DFT results

We ran r²SCAN on r²SCAN+rVV10 geometries on a surface Zr atom (bonded to 6 O, and to O of the adsorbate; 0.8 Å below the adsorbate-free surface's top heavy atom; one of 2 alike) beside intact adsorbed acetic acid on bare monoclinic ZrO2(-111) (coverage 0.75 per nm²) (remark: at best metastable, as a reacted form is lower) and found that its Bader charge on Zr in the ground state is 2.64 e, its Zr Bader charge (core-hole state, incl. hole charge) is 2.70 e and its max–min spread in initial-state Zr 3d5/2 chemical shifts among like atoms is 0.12 eV.

When Si-site Zr at the (111) ESF in SiC (silicon carbide) in F-43m (q = 0) is calculated with DFT (r2SCAN), the zirconium Bader net charge at the nearest site to the fault plane is 2.06 e, the nearest-neighbour distance of Zr at the site closest to the fault plane is 2.11 angstrom, the Bader charge of Zr far from the fault is 2.02 e, the nearest-neighbor distance of Zr far from the fault is 2.106 angstrom and the relaxation volume far from the fault is 10.9 Å3.

We ran DFT (r2SCAN) on S incorporated on the O sublattice (S_O) in HfZrO4 (HZO) in Pc (polar orthorhombic polymorph, (001) planes occupied alternately by hafnium and zirconium, defect of net charge +2 at the oxygen position 2.04 to 2.13 Å from 2 Hf and 2.17 Å from 1 Zr) and found that its QTAIM charge of a single Zr atom 3.1 Å away from the defect centre is 2.67 e, its avg. Bader charge (2 O sites, 3.1 Å from defect center) is -1.31 e, its avg. Bader charge (2 O sites, 3.3 Å from defect center) is -1.33 e, its QTAIM charge of a single O atom 4.0 Å away from the defect centre is -1.33 e, its QTAIM charge of a single O atom 4.1 Å away from the defect centre is -1.35 e and its QTAIM charge of a single O atom 4.3 Å away from the defect centre is -1.31 e.